HSE06 gives the point defect Sr_Dy in dysprosium sesquioxide (No. 206) (8a site, CN = 6 (O), d_avg = 2.28 Å) (remark: the host's gap may be too narrow; not checked against measurements; 4f levels left out) a (1+/1−) thermodynamic transition level above the valence band edge of 0.77 eV and a (1+/1−) thermodynamic transition level below the conduction band edge of 4.69 eV.
HISS predicts that the point defect P_In in zinc blende indium monophosphide (total magnetic moment 1 μB for q = +1 and 0 μB for q = 0, metastable configuration at q = 0) (remark: this method missed its lab check) has a (1+/0) thermodynamic transition level above the valence band edge of 1.32 eV and a (1+/0) thermodynamic transition level below the conduction band edge of 0.41 eV.
r²SCAN with HSE06 band edges gives interstitial Pd in Zn4SeS3 (P-43m) (an ordered alloy) (remark: a lower state may be missing; less sure for a partly filled d or f shell; a charge may not be stable; the host's gap may be too narrow) a (2+/1+) thermodynamic transition level above the valence band edge of 0.28 eV and a (2+/1+) thermodynamic transition level below the conduction band edge of 2.75 eV.
DD-RSH-CAM predicts that the point defect Nb_In in AlAs4In3 (No. 215) (alloy with ordered site occupancies) (remark: spin-orbit coupling matters here, and is left out; less sure for a partly filled d or f shell) has a (1+/0) thermodynamic transition level above the valence band edge of 0.53 eV and a (1+/0) thermodynamic transition level below the conduction band edge of 0.63 eV.
r²SCAN with HSE06 band edges gives the point defect Pt_i in zinc blende boron monophosphide (No. 216) (remark: a lower state may be missing; spin-orbit coupling matters here, and is left out; less sure for a partly filled d or f shell; a charge may not be stable; an unsure finite-size correction) a (2+/1+) thermodynamic transition level above the valence band edge of 0.19 eV and a (2+/1+) thermodynamic transition level below the conduction band edge of 1.77 eV.
HSE06 predicts that the H_i–Ca_Al complex in 2H-aluminium nitride (net spin moment: 1 μB for charge -1, 0 μB for charge -2) (remark: one charge is never the lowest (negative U); the pair isn't bound at some charges) has a (1−/2−) thermodynamic transition level above the valence band edge of 2.82 eV and a (1−/2−) thermodynamic transition level below the conduction band edge of 2.78 eV.
HSE06 gives the Si_C–Al_Si complex in 4H-carborundum (lowest-energy structure taken separately for each charge) (remark: not checked against measurements) a (1+/0) thermodynamic transition level above the valence band edge of 0.75 eV, a d(ET − EV)/dp, +1/0 level of 13 meV/GPa and a pressure coefficient of the energy separation from the (+1/0) level up to the CBM of -11 meV/GPa.
DD-RSH-CAM gives the point defect Ru_Sn in dizinc stannate (No. 91) (remark: less sure for a partly filled d or f shell; the host's gap may be too wide) a (1+/0) thermodynamic transition level above the valence band edge of 2.64 eV, a (1+/0) thermodynamic transition level below the conduction band edge of 2.14 eV, a (0/1−) thermodynamic transition level above the valence band edge of 4.03 eV and a (0/1−) thermodynamic transition level below the conduction band edge of 0.75 eV.